DFT results

scheelite zirconium germanate, (100) plane strained biaxially by -1.6%; HSE06; calculated energy band gap 5.82 eV
CsLi5Bi2 in P3m1; PBEsol+D3(BJ); V/N 25.8 Å³/atom
VOCl2Br in C2/m, lattice fixed to that of TaOCl2Br; HSE06+D3(BJ); calculated energy band gap 1.84 eV
MgZn4SeTe4 in Imm2, lattice fixed to that of CdZn4SeTe4; r2SCAN (remark: without LO-TO splitting); highest optical phonon frequency at Γ 268 cm-1
Mo2CrS2Se4 in P3m1, (0001) plane strained biaxially by -2%; rVV10 (remark: not the ground state; doubtful; without LO-TO splitting); highest optical phonon frequency at Γ 453 cm-1
ScIr2AgB2 in Cmmm; PET-OMat-S (machine-learned potential); B_0 177 GPa
Na2LiRhH6 in P-3m1; LDA; V/N 10.8 Å³/atom
Al5P4Sb in I-4m2; PBEsol; C13 59.85 GPa; C33 113.3 GPa; C44 51.58 GPa; ν_VRH 0.278; Vickers hardness (empirical model) 6.173 GPa; v_L (polycrystal) 6.806 km/s
SnNbS3Se in P3m1; LAK (remark: doubtful: it includes the strain energy of another functional's geometry); formation energy per atom -0.72 eV/atom
GeBiF5 in C2/c; PBEsol+D3(BJ); hole effective mass (harmonic mean over directions) 0.712 m_0
Pb4ZnS5 in I-4m2; PBEsol (remark: doubtful); mean clamped-ion dielectric constant 8.115; directionally averaged long-wavelength refractive index 2.849
Ga3AlPAs3 in Pmm2; LDA; V/N 21.7 Å³/atom